First-principles data

When a Ga atom (bonded to 4 O; to 5 O without the defect; 2.39 Å from the defect) at an O vacancy holding one H (charge +1; as H on metal; the missing O was bonded to 3 Ga; nearest metals Ga at 1.8 Å, Ga at 2.2 Å, Ga at 2.4 Å, Ga at 3.3 Å and Ga at 3.5 Å) in amorphous Ga-Zn oxide (Ga:Zn = 5:1) is calculated with r2SCAN (remark: not checked against measurements; a learned potential made the glass; without the cell's charged background, about 0.2 eV higher per unit of positive charge; with the core hole its sign may differ), the initial-state Ga 1s binding-energy shift (relative to its element's mean in the defect-free film) is 0.45 eV and the initial-state Ga 1s binding-energy shift (relative to the same atom without the defect) is 0.60 eV. When a Ga atom (bonded to 4 O; to 5 O without the defect; 3.66 Å from the defect) at an O vacancy (charge 0; the missing O was bonded to 1 In and 3 Ga; nearest metals Ga at 1.3 Å, In at 2.2 Å, Ga at 2.4 Å, Ga at 3.0 Å and In at 3.5 Å) in amorphous In-Ga-O with In:Ga = 1:5 is calculated with r2SCAN (remark: not checked against measurements; a learned potential made the glass; with the core hole its sign may differ), the initial-state Ga 1s binding-energy shift (relative to its element's mean in the defect-free film) is 0.07 eV and the initial-state Ga 1s binding-energy shift (relative to the same atom without the defect) is -0.05 eV. When a Ga atom (bonded to 4 O; 3.84 Å from the defect) at an O vacancy (charge 0; the missing O was bonded to 1 In and 2 Ga; nearest metals Ga at 1.7 Å, Ga at 1.7 Å, In at 2.5 Å, In at 2.9 Å and Ga at 3.2 Å) in amorphous In-Ga-O with In:Ga = 1:1 is calculated with r2SCAN (remark: not checked against measurements; a learned potential made the glass; with the core hole its sign may differ), the initial-state Ga 1s binding-energy shift (relative to its element's mean in the defect-free film) is 0.21 eV and the initial-state Ga 1s binding-energy shift (relative to the same atom without the defect) is -0.24 eV. When a Ga atom (bonded to 4 O; 3.25 Å from the defect) at an O vacancy holding one H (charge +1; as H on metal; the missing O was bonded to 1 In, 1 Ga and 1 Zn; nearest metals Ga at 1.6 Å, In at 2.1 Å, Zn at 2.4 Å, Zn at 3.2 Å and Zn at 3.3 Å) in amorphous mixed oxide of indium, gallium and zinc in the atomic proportions 1:1:2 is calculated with r2SCAN (remark: not checked against measurements; a learned potential made the glass; without the cell's charged background, about 0.2 eV higher per unit of positive charge; with the core hole its sign may differ), the initial-state Ga 1s binding-energy shift (relative to its element's mean in the defect-free film) is -0.33 eV and the initial-state Ga 1s binding-energy shift (relative to the same atom without the defect) is -0.04 eV. We ran r2SCAN on a Ga atom (bonded to 5 O; 3.84 Å from the defect) at an O vacancy holding two H (charge 0; as two H on metals; the missing O was bonded to 3 Ga; nearest metals Ga at 1.6 Å, Ga at 2.2 Å, Ga at 3.1 Å, Zn at 3.2 Å and Ga at 3.3 Å) in amorphous Ga-Zn-O with Ga:Zn = 2:1 (remark: not checked against measurements; a learned potential made the glass; with the core hole its sign may differ) and found that its initial-state Ga 1s binding-energy shift (relative to its element's mean in the defect-free film) is 0.15 eV and its initial-state Ga 1s binding-energy shift (relative to the same atom without the defect) is 0.20 eV. We ran r2SCAN on a Ga atom (bonded to 4 O; 2.55 Å from the defect) at interstitial H (charge +1; as a hydroxyl; nearest metals Ga at 2.6 Å, In at 2.6 Å, Ga at 2.7 Å, In at 2.8 Å and In at 3.0 Å) in amorphous mixed oxide of indium, gallium and zinc in the atomic proportions 2:3:1 (remark: not checked against measurements; a learned potential made the glass; without the cell's charged background, about 0.2 eV higher per unit of positive charge; with the core hole its sign may differ) and found that its initial-state Ga 1s binding-energy shift (relative to its element's mean in the defect-free film) is 0.39 eV and its initial-state Ga 1s binding-energy shift (relative to the same atom without the defect) is 0.10 eV. We ran r2SCAN on a Ga atom (neighbours O at 1.81, 1.85, 1.89 and 1.90 Å; nearest metal In at 3.29 Å) in amorphous mixed oxide of indium, gallium and zinc in the atomic proportions 3:1:2 (pristine, quenched model 5) (remark: not checked against measurements; a learned potential made the glass) and found that its initial-state Ga 1s binding-energy shift (relative to its element's mean in the defect-free film) is -0.01 eV. When a Ga atom (neighbours O at 1.86, 1.91 and 1.97 Å; H at 1.54 Å; nearest metal In at 3.15 Å; 1.54 Å from the defect) at interstitial H (charge -1; as H on metal; nearest metals Ga at 1.5 Å, Ga at 3.0 Å, In at 3.0 Å, Ga at 3.1 Å and Ga at 3.2 Å) in amorphous In-Ga-O with In:Ga = 3:1 is calculated with r2SCAN (remark: not checked against measurements; a learned potential made the glass; usually not the lowest form at this charge; without the cell's charged background, about 0.2 eV higher per unit of positive charge; with the core hole its sign may differ), the initial-state Ga 1s binding-energy shift (relative to its element's mean in the defect-free film) is -0.11 eV and the initial-state Ga 1s binding-energy shift (relative to the same atom without the defect) is -0.45 eV. When a Ga atom (bonded to 4 O; 3.89 Å from the defect) at interstitial H (charge +1; as a hydroxyl; nearest metals Zn at 2.3 Å, Zn at 2.3 Å, Zn at 2.5 Å, In at 2.6 Å and Ga at 2.9 Å) in InGaZnO$_4$ in the amorphous state is calculated with r2SCAN (remark: not checked against measurements; a learned potential made the glass; without the cell's charged background, about 0.2 eV higher per unit of positive charge; with the core hole its sign may differ), the initial-state Ga 1s binding-energy shift (relative to its element's mean in the defect-free film) is 0.27 eV and the initial-state Ga 1s binding-energy shift (relative to the same atom without the defect) is 0.13 eV. When a Ga atom (bonded to 4 O; 3.70 Å from the defect) at an O vacancy (charge 0; the missing O was bonded to 3 Ga; nearest metals Ga at 1.7 Å, Ga at 1.9 Å, Ga at 3.1 Å, Ga at 3.2 Å and Ga at 3.7 Å) in Ga$_2$O$_3$ in the amorphous state is calculated with r2SCAN (remark: not checked against measurements; a learned potential made the glass; includes a lasting rearrangement of the glass; with the core hole its sign may differ), the initial-state Ga 1s binding-energy shift (relative to its element's mean in the defect-free film) is -0.01 eV and the initial-state Ga 1s binding-energy shift (relative to the same atom without the defect) is 0.09 eV. We ran r2SCAN on a Ga atom (bonded to 5 O; 2.32 Å from the defect) at interstitial H (charge -1; as a hydroxyl; nearest metals Ga at 2.3 Å, In at 2.4 Å, Zn at 2.7 Å, In at 2.7 Å and Zn at 2.8 Å) in amorphous mixed oxide of indium, gallium and zinc in the atomic proportions 2:1:2 (remark: not checked against measurements; a learned potential made the glass; it may ionize in a larger cell; metals trap two of the electrons, and in HSE06 such forms are almost never as stable as charge +1; without the cell's charged background, about 0.2 eV higher per unit of positive charge; with the core hole its sign may differ) and found that its initial-state Ga 1s binding-energy shift (relative to its element's mean in the defect-free film) is 0.33 eV and its initial-state Ga 1s binding-energy shift (relative to the same atom without the defect) is 0.47 eV. When a Ga atom (bonded to 5 O; 3.38 Å from the defect) at interstitial H (charge -1; as a hydroxyl; nearest metals Ga at 2.5 Å, Ga at 2.6 Å, Ga at 2.6 Å, In at 2.7 Å and Ga at 3.4 Å) in amorphous mixed oxide of indium, gallium and zinc in the atomic proportions 1:2:1 is calculated with r2SCAN (remark: not checked against measurements; a learned potential made the glass; metals trap two of the electrons, and in HSE06 such forms are almost never as stable as charge +1; includes a lasting rearrangement of the glass; without the cell's charged background, about 0.2 eV higher per unit of positive charge; with the core hole its sign may differ), the initial-state Ga 1s binding-energy shift (relative to its element's mean in the defect-free film) is 0.15 eV and the initial-state Ga 1s binding-energy shift (relative to the same atom without the defect) is 0.20 eV. When a Ga atom (bonded to 4 O; 2.47 Å from the defect) at interstitial H (charge -1; as a hydroxyl; nearest metals Zn at 2.3 Å, Zn at 2.4 Å, Ga at 2.5 Å, Ga at 2.6 Å and In at 2.6 Å) in amorphous In-Ga-Zn oxide (In:Ga:Zn = 3:1:1) is calculated with r2SCAN (remark: not checked against measurements; a learned potential made the glass; it may ionize in a larger cell; metals trap two of the electrons, and in HSE06 such forms are almost never as stable as charge +1; without the cell's charged background, about 0.2 eV higher per unit of positive charge; with the core hole its sign may differ), the initial-state Ga 1s binding-energy shift (relative to its element's mean in the defect-free film) is 0.06 eV and the initial-state Ga 1s binding-energy shift (relative to the same atom without the defect) is 0.10 eV. When a Ga atom (bonded to 4 O; 3.94 Å from the defect) at interstitial H (charge +1; as a hydroxyl; nearest metals Zn at 2.3 Å, In at 2.4 Å, In at 2.5 Å, Zn at 2.6 Å and In at 3.0 Å) in amorphous In-Ga-Zn oxide (In:Ga:Zn = 5:1:6) is calculated with r2SCAN (remark: not checked against measurements; a learned potential made the glass; without the cell's charged background, about 0.2 eV higher per unit of positive charge; with the core hole its sign may differ), the initial-state Ga 1s binding-energy shift (relative to its element's mean in the defect-free film) is -0.05 eV and the initial-state Ga 1s binding-energy shift (relative to the same atom without the defect) is 0.11 eV. We ran r2SCAN on a Ga atom (bonded to 4 O; 3.77 Å from the defect) at an O vacancy (charge +2; the missing O was bonded to 1 Ga and 3 Zn; nearest metals Zn at 2.0 Å, Zn at 2.3 Å, Zn at 2.5 Å, Ga at 3.2 Å and Ga at 3.2 Å) in amorphous Ga-Zn-O with Ga:Zn = 1:1 (remark: not checked against measurements; a learned potential made the glass; includes a lasting rearrangement of the glass; without the cell's charged background, about 0.2 eV higher per unit of positive charge; with the core hole its sign may differ) and found that its initial-state Ga 1s binding-energy shift (relative to its element's mean in the defect-free film) is 0.31 eV and its initial-state Ga 1s binding-energy shift (relative to the same atom without the defect) is 0.07 eV. When a Ga atom (bonded to 4 O; 3.31 Å from the defect) at interstitial H (charge -1; as a hydroxyl; nearest metals In at 2.6 Å, In at 2.7 Å, In at 2.8 Å, In at 2.8 Å and Zn at 3.1 Å) in amorphous In-Ga-Zn oxide (In:Ga:Zn = 4:2:3) is calculated with r2SCAN (remark: not checked against measurements; a learned potential made the glass; it may ionize in a larger cell; metals trap two of the electrons, and in HSE06 such forms are almost never as stable as charge +1; includes a lasting rearrangement of the glass; without the cell's charged background, about 0.2 eV higher per unit of positive charge; with the core hole its sign may differ), the initial-state Ga 1s binding-energy shift (relative to its element's mean in the defect-free film) is 0.13 eV and the initial-state Ga 1s binding-energy shift (relative to the same atom without the defect) is -0.07 eV.